Computed values

L10 GaMn, Mo as a dilute alloying solute; r2SCAN (remark: it replaces Mn; with a chemical potential of -0.4 eV for the replaced atom); ΔH<sub>sol</sub> (elemental solute reference): 0.44 eV
D03 Ta<sub>3</sub>W, Zr as a dilute alloying solute; r2SCAN (remark: it replaces W; with a chemical potential of -0.21 eV for the replaced atom); ΔH<sub>sol</sub> (elemental solute reference): 0.60 eV
CNb<sub>2</sub>S MAX phase, Cu as a dilute alloying solute; r2SCAN (remark: it replaces S; with a chemical potential of -2.07 eV for the replaced atom); ΔH<sub>sol</sub> (elemental solute reference): 0.32 eV
IrLaSi (space group P2<sub>1</sub>3), P as a dilute alloying solute; r2SCAN (remark: it replaces Si; with a chemical potential of -1.7 eV for the replaced atom); ΔH<sub>sol</sub> (elemental solute reference): -2.59 eV
L12 FeNi3 (space group Pm-3m), dilute Ru solute; r2SCAN (remark: it replaces Fe; with a chemical potential of -0.51 eV for the replaced atom); ΔH<sub>sol</sub> (elemental solute reference): 0.44 eV
Cu<sub>3</sub>Ni (space group Pm-3m), Sn as a dilute alloying solute; r2SCAN (remark: it replaces Cu; with a chemical potential of 0.0 eV for the replaced atom); ΔH<sub>sol</sub> (elemental solute reference): -0.33 eV
osbornite (titanium nitride), dilute F substitutional on N; r2SCAN (remark: with a chemical potential of -2.92 eV for the replaced atom); ΔH<sub>sol</sub> (elemental solute reference): -3.40 eV
Bi<sub>3</sub>Ni (space group Pnma), Te as a dilute alloying solute; r2SCAN+rVV10 (remark: it replaces Bi; with a chemical potential of 0.0 eV for the replaced atom); ΔH<sub>sol</sub> (elemental solute reference): -0.17 eV
Hf3Si2 (space group P4/mbm), dilute Cr solute; r2SCAN (remark: it replaces Hf; with a chemical potential of -0.79 eV for the replaced atom); ΔH<sub>sol</sub> (elemental solute reference): 0.60 eV
hexagonal AlOTi2 (space group P63/mmc), cobalt dissolved at low concentration; r2SCAN (remark: it replaces Al; with a chemical potential of -0.72 eV for the replaced atom); ΔH<sub>sol</sub> (elemental solute reference): 0.68 eV
CoSiTi (space group Pnma), P as a dilute alloying solute; r2SCAN (remark: it replaces Si; with a chemical potential of -1.37 eV for the replaced atom); ΔH<sub>sol</sub> (elemental solute reference): -2.44 eV
Li<sub>15</sub>Pd<sub>4</sub> (space group I-43d), Mg as a dilute alloying solute; r2SCAN (remark: it replaces Li; with a chemical potential of -0.05 eV for the replaced atom); ΔH<sub>sol</sub> (elemental solute reference): -0.31 eV
SrPdBi (space group Pnma), dilute Si solute; r2SCAN+rVV10 (remark: it replaces Bi; with a chemical potential of -0.84 eV for the replaced atom); ΔH<sub>sol</sub> (elemental solute reference): -0.47 eV
Ge<sub>3</sub>Ti<sub>5</sub> (space group P6<sub>3</sub>/mcm), Se as a dilute alloying solute; r2SCAN (remark: it replaces Ge; with a chemical potential of -1.94 eV for the replaced atom); ΔH<sub>sol</sub> (elemental solute reference): -2.30 eV
Fe<sub>3</sub>SiZr<sub>2</sub> (space group P6<sub>3</sub>/mmc), dilute B substitutional on Si; r2SCAN (remark: with a chemical potential of -1.6 eV for the replaced atom); ΔH<sub>sol</sub> (elemental solute reference): 0.45 eV
In<sub>4</sub>Pd<sub>2</sub>Y<sub>5</sub> (space group Pbam), Si as a dilute alloying solute; r2SCAN (remark: it replaces In; with a chemical potential of -1.03 eV for the replaced atom); ΔH<sub>sol</sub> (elemental solute reference): -0.73 eV
GeNV<sub>3</sub> (space group Cmcm), Cu as a dilute alloying solute; r2SCAN (remark: it replaces Ge; with a chemical potential of -0.23 eV for the replaced atom); ΔH<sub>sol</sub> (elemental solute reference): 0.56 eV
B2 ruthenium aluminide, Mn as a dilute alloying solute; r2SCAN (remark: it replaces Al; with a chemical potential of -1.42 eV for the replaced atom); ΔH<sub>sol</sub> (elemental solute reference): -0.46 eV
Rh<sub>3</sub>ScSi<sub>7</sub> (space group R-3c), As as a dilute alloying solute; r2SCAN (remark: it replaces Si; with a chemical potential of 0.0 eV for the replaced atom); ΔH<sub>sol</sub> (elemental solute reference): 1.11 eV
BSi<sub>2</sub>Ti<sub>6</sub> (space group P-62m), Al as a dilute alloying solute; r2SCAN (remark: it replaces Si; with a chemical potential of -2.23 eV for the replaced atom); ΔH<sub>sol</sub> (elemental solute reference): -0.70 eV
ζ-Mn2N (space group Pbcn), dilute Si solute; r2SCAN (remark: it replaces Mn; with a chemical potential of -0.04 eV for the replaced atom); ΔH<sub>sol</sub> (elemental solute reference): 0.97 eV
Zr3CuO (space group Cmcm), dilute Fe solute; r2SCAN (remark: it replaces Cu; with a chemical potential of -0.34 eV for the replaced atom); ΔH<sub>sol</sub> (elemental solute reference): -0.10 eV
α-CoSn<sub>3</sub>, Mn as a dilute alloying solute; r2SCAN (remark: it replaces Co; with a chemical potential of 0.0 eV for the replaced atom); ΔH<sub>sol</sub> (elemental solute reference): -0.02 eV
Al<sub>3</sub>C<sub>8</sub>V<sub>12</sub> (space group P6<sub>3</sub>/mcm), Cu as a dilute alloying solute; r2SCAN (remark: it replaces Al; with a chemical potential of -0.76 eV for the replaced atom); ΔH<sub>sol</sub> (elemental solute reference): 0.26 eV
Mg2CoRh5B2 (space group P4/mbm), dilute Ge solute; r2SCAN (remark: it replaces Co; with a chemical potential of -0.5 eV for the replaced atom); ΔH<sub>sol</sub> (elemental solute reference): -2.49 eV
tetragonal pentamolybdenum trisilicide, dilute B substitutional on Si; r2SCAN (remark: with a chemical potential of -0.75 eV for the replaced atom); ΔH<sub>sol</sub> (elemental solute reference): -0.13 eV
B<sub>2</sub>Mn<sub>5</sub>Si (space group I4/mcm), Cu as a dilute alloying solute; r2SCAN (remark: it replaces Mn; with a chemical potential of -0.09 eV for the replaced atom); ΔH<sub>sol</sub> (elemental solute reference): 0.60 eV
BiNiZr (space group F-43m), Si as a dilute alloying solute; r2SCAN (remark: it replaces Bi; with a chemical potential of -0.38 eV for the replaced atom); ΔH<sub>sol</sub> (elemental solute reference): -1.84 eV
ErP (space group Fm-3m), dilute S solute; r2SCAN (remark: it replaces P; with a chemical potential of -3.74 eV for the replaced atom); ΔH<sub>sol</sub> (elemental solute reference): -5.43 eV
chromium monosilicide (space group P2<sub>1</sub>3), Ga as a dilute alloying solute; r2SCAN (remark: it replaces Si; with a chemical potential of -0.33 eV for the replaced atom); ΔH<sub>sol</sub> (elemental solute reference): 0.35 eV
InPPt<sub>5</sub> (space group P4/mmm), Si as a dilute alloying solute; r2SCAN (remark: it replaces P; with a chemical potential of -1.84 eV for the replaced atom); ΔH<sub>sol</sub> (elemental solute reference): -2.71 eV
α-diplatinum silicide, P as a dilute alloying solute; r2SCAN (remark: it replaces Si; with a chemical potential of -1.88 eV for the replaced atom); ΔH<sub>sol</sub> (elemental solute reference): -0.47 eV